PET-MAD-S 1.6 (machine-learned potential) run on Y4AlZn5 (Amm2) finished: G_VRH = 34.21 GPa, VRH Young's modulus = 86.55 GPa, highest phonon frequency at q = 0 for the cell used in the calculation = 297.7 cm⁻¹, energy of mixing ΔE_mix (reference states: Y2Al3 and Y2Zn3, both in space group Cmcm) = -7.479 meV/atom, VRH Poisson's ratio = 0.265, longitudinal wave velocity of the polycrystalline aggregate = 4.421 km s⁻¹
PET-OMAD-S (machine-learned potential) run on Cu1 Ga5 Ti4 (P4/m) finished: G_VRH = 57.17 GPa, VRH Young's modulus = 146.9 GPa, second-order elastic constant C11 = 174.9 GPa, second-order elastic constant C12 = 77.97 GPa, second-order elastic constant C13 = 87.31 GPa, second-order elastic constant C33 = 169.3 GPa
MACE-MPA-0 (machine-learned potential) run on In5 Ir1 Rh4 (P4/mmm) finished: G_VRH = 45.53 GPa, VRH Young's modulus = 123.9 GPa, second-order elastic constant C11 = 178.5 GPa, second-order elastic constant C12 = 132.0 GPa, second-order elastic constant C13 = 136.5 GPa, second-order elastic constant C33 = 172.4 GPa
PET-OMat-S (machine-learned potential) run on Cs1 Sb1 Sn1 (P6_3mc) finished: G_VRH = 8.99 GPa, VRH Young's modulus = 23.41 GPa, second-order elastic constant C11 = 30.37 GPa, second-order elastic constant C12 = 18.22 GPa, second-order elastic constant C13 = 12.48 GPa, second-order elastic constant C33 = 30.15 GPa
PET-OMat-S (machine-learned potential) run on Rb1 S2 Sb1 (P-1) finished: G_VRH = 6.68 GPa, VRH Young's modulus = 17.22 GPa, VRH Poisson's ratio = 0.289
PET-OMat-S (machine-learned potential) run on Fe1 La2 O4 (I4/mmm) finished: G_VRH = 47.18 GPa, VRH Young's modulus = 124.7 GPa, highest phonon frequency at q = 0 for the cell used in the calculation = 673.6 cm⁻¹, VRH Poisson's ratio = 0.321, longitudinal wave velocity of the polycrystalline aggregate = 5.138 km s⁻¹, v_t (polycrystal) = 2.639 km s⁻¹
EAM (force field) run on Ag2 Al4 Cu1 (Imm2) finished: G_VRH = 34.18 GPa, VRH Young's modulus = 92.95 GPa, VRH Poisson's ratio = 0.360, longitudinal wave velocity of the polycrystalline aggregate = 5.231 km s⁻¹, v_t (polycrystal) = 2.448 km s⁻¹, θ_D from the mean sound velocity = 324.9 K
MACE-MPA-0 (machine-learned potential) run on double perovskite La2NiPtO6 finished: G_VRH = 50.82 GPa, VRH Young's modulus = 136.2 GPa, VRH Poisson's ratio = 0.340, longitudinal wave velocity of the polycrystalline aggregate = 5.082 km s⁻¹, v_t (polycrystal) = 2.503 km s⁻¹, θ_D from the mean sound velocity = 357.3 K
PET-OMat-S (machine-learned potential) run on Ag7 Au2 (P-62m) finished: G_VRH = 20.27 GPa, VRH Young's modulus = 56.83 GPa, second-order elastic constant C11 = 136.3 GPa, second-order elastic constant C12 = 88.22 GPa, second-order elastic constant C13 = 68.09 GPa, second-order elastic constant C33 = 145.5 GPa
SevenNet-0+D3(BJ) (machine-learned potential) run on O8 Sc1 Si2 Ta1 (I-4m2) finished: G_VRH = 97.50 GPa, VRH Young's modulus = 255.0 GPa, second-order elastic constant C11 = 399.1 GPa, second-order elastic constant C12 = 88.79 GPa, second-order elastic constant C13 = 147.0 GPa, second-order elastic constant C33 = 439.1 GPa
PET-OMat-S (machine-learned potential) run on Al2 Ca1 Pt3 (P6/mmm) finished: G_VRH = 71.83 GPa, VRH Young's modulus = 181.7 GPa, second-order elastic constant C11 = 218.9 GPa, second-order elastic constant C12 = 61.20 GPa, second-order elastic constant C13 = 85.43 GPa, second-order elastic constant C33 = 268.8 GPa
MACE-MPA-0 (machine-learned potential) run on Co5 Ga4 Mn1 (P4/mmm) finished: G_VRH = 86.51 GPa, VRH Young's modulus = 222.3 GPa, second-order elastic constant C11 = 237.8 GPa, second-order elastic constant C12 = 133.0 GPa, second-order elastic constant C13 = 137.6 GPa, second-order elastic constant C33 = 261.5 GPa